First-principles data

Ba₂FeTaO₆ (barium iron tantalate) (P4/mmm, No. 123) (under 12 GPa) was studied in PBE+U, where its density of states within about 0.2 eV of the Fermi level equals 0.041 states/eV per atom, its spin polarisation near the Fermi level equals 41.49 % and its largest spin moment on one atom equals 4.189 μB.

Within DFT-PBEsol, Pd₃Sn (Pmmn, No. 59) is found to have a density of states within about 0.2 eV of the Fermi level of 0.378 states/eV per atom.

MgFe2B2 (I4/mmm) was studied in r2SCAN+rVV10 (remark: not the ground state), where its density of states within about 0.2 eV of the Fermi level equals 0.424 states/eV per atom, its spin polarisation near the Fermi level equals -11.72 % and its largest spin moment on one atom equals 1.710 μB.

Zr₂CoNiSi₄ (Pm, No. 6) (+0.75% (001) biaxial strain) was studied in DFT-PBEsol, where its density of states within about 0.2 eV of the Fermi level equals 0.349 states/eV per atom, its energy relative to the unstrained cell equals 1.128 meV/atom and its mean in-plane stress, positive in tension equals 1.684 GPa.

Within DFT (LDA), RuIrCuNi (P4mm, No. 99) is found to have a density of states within about 0.2 eV of the Fermi level of 0.866 states/eV per atom and a mean Fermi velocity of 3.386 10⁵ m/s.

WMo3 (P2/m) (+1.5% biaxial strain in the (001) plane) was studied in DFT-PBEsol, where its density of states within about 0.2 eV of the Fermi level equals 0.578 states/eV per atom, its energy relative to the unstrained cell equals 9.658 meV/atom and its mean in-plane stress, positive in tension equals 6.844 GPa.

HfTaNb₂N₄ (C2/m, No. 12) (+2% strain applied along the [100] axis) was studied in DFT (r2SCAN), where its density of states within about 0.2 eV of the Fermi level equals 0.301 states/eV per atom.

Within DFT-PBE, Hf₂TiMoN₄ (P4mm, No. 99) (under 9 GPa) is found to have a density of states within about 0.2 eV of the Fermi level of 0.470 states/eV per atom.

Within DFT (LDA), PbBe₂Ge₂ (P4/nmm, No. 129) (remark: doubtful) is found to have a density of states within about 0.2 eV of the Fermi level of 0.219 states/eV per atom.

L12 Au3Ni (Pm-3m) (at 8 GPa) was studied in DFT-PBEsol (remark: doubtful), where its density of states within about 0.2 eV of the Fermi level equals 0.562 states/eV per atom.

Within DFT (LDA), HfWCN (Pmn2₁, No. 31) (constrained to the NbWCN lattice) is found to have a density of states within about 0.2 eV of the Fermi level of 0.613 states/eV per atom.

Within DFT (LDA), SnGe (R-3m, No. 166) (+3% (0001) biaxial strain) (remark: doubtful: the k-mesh, or the interpolation on it, may be too coarse) is found to have a density of states within about 0.2 eV of the Fermi level of 0.071 states/eV per atom.

Hg (mercury) (P6/mmm, No. 191) (-1.6% strain applied along the [0001] axis) was studied in DFT (r2SCAN) (remark: doubtful), where its density of states within about 0.2 eV of the Fermi level equals 0.147 states/eV per atom.

Ta₃CN₂ (Amm2, No. 38) (+1% (010) biaxial strain) was studied in DFT-PBEsol (remark: doubtful: the average over energy may be far from the value at the Fermi level itself, and can even change the other way), where its density of states within about 0.2 eV of the Fermi level equals 0.219 states/eV per atom.

Within DFT-PBE, Fe₃Co₃Ni₄ (P4mm, No. 99) is found to have a density of states within about 0.2 eV of the Fermi level of 0.820 states/eV per atom, a spin polarisation near the Fermi level of -58.77 % and a largest spin moment on one atom of 2.650 μB.

TiTaRu₂ (P4/mmm, No. 123) was studied in DFT (r2SCAN), where its density of states within about 0.2 eV of the Fermi level equals 0.746 states/eV per atom and its mean Fermi velocity equals 3.261 10⁵ m/s.